{"formula": "Hg2S3SeZn2", "sg": "P3m1", "xc": "PET-OMat-S (machine-learned potential)", "G_VRH [GPa]": 21.60, "polycrystalline Young's modulus (Hill) [GPa]": 57.07, "elastic stiffness c11 [GPa]": 76.61, "elastic stiffness c12 [GPa]": 38.43, "elastic stiffness c13 [GPa]": 36.52, "elastic stiffness c33 [GPa]": 106.0}
{"formula": "PtCo3Si4", "sg": "R3", "xc": "GFN1-xTB (tight binding)", "G_VRH [GPa]": 49.85, "polycrystalline Young's modulus (Hill) [GPa]": 134.2, "elastic stiffness c11 [GPa]": 221.8, "elastic stiffness c12 [GPa]": 123.9, "elastic stiffness c13 [GPa]": 110.4, "elastic stiffness c33 [GPa]": 186.4}
{"formula": "Al2Ba3O8Ti", "sg": "Cm", "xc": "MACE-MPA-0 (machine-learned potential)", "G_VRH [GPa]": 31.82, "polycrystalline Young's modulus (Hill) [GPa]": 79.17, "ν_VRH": 0.244, "v_L (polycrystal) [km s⁻¹]": 4.387, "S-wave velocity of the polycrystalline material [km s⁻¹]": 2.553, "Debye temperature Θ_D from the average sound velocity [K]": 337.5}
{"formula": "MgAl2O4", "sg": "R3m", "xc": "rigid-ion Morse (force field)", "G_VRH [GPa]": 89.37, "polycrystalline Young's modulus (Hill) [GPa]": 235.3, "relative energy vs. the Imma polymorph [meV/atom]": 35.86, "experiment": "MgAl2O4 (spinel, Fd-3m): shear modulus = 108.5 GPa (298 K, isotropic average), Young's modulus = 260 GPa (typical, dense ceramic)"}
{"formula": "AgLiO6Ta2", "sg": "R3", "xc": "SevenNet-l3i5 (machine-learned potential)", "G_VRH [GPa]": 55.26, "polycrystalline Young's modulus (Hill) [GPa]": 141.2, "elastic stiffness c11 [GPa]": 183.4, "elastic stiffness c12 [GPa]": 55.78, "elastic stiffness c13 [GPa]": 69.66, "elastic stiffness c33 [GPa]": 197.1}
{"formula": "AuKS3Zr", "sg": "Cmcm", "xc": "PET-OMAD-S+D3(BJ) (machine-learned potential)", "G_VRH [GPa]": 29.67, "polycrystalline Young's modulus (Hill) [GPa]": 73.81, "ν_VRH": 0.244, "v_L (polycrystal) [km s⁻¹]": 3.929, "S-wave velocity of the polycrystalline material [km s⁻¹]": 2.286, "Debye temperature Θ_D from the average sound velocity [K]": 275.2}
{"formula": "MoN2Ti3", "sg": "Pc", "xc": "PET-OMat-S (machine-learned potential)", "G_VRH [GPa]": 86.74, "polycrystalline Young's modulus (Hill) [GPa]": 225.0, "ω_max(Γ) of the simulation cell [cm^-1]": 629.1, "total energy with respect to the Imm2-ordered phase [meV/atom]": -10.38}
{"formula": "ordered Mg0.5Zn0.5O", "sg": "Cmmm", "case": "initial structure: Cmmm, form 1", "xc": "rigid-ion Morse (force field)", "G_VRH [GPa]": 22.38, "polycrystalline Young's modulus (Hill) [GPa]": 63.26}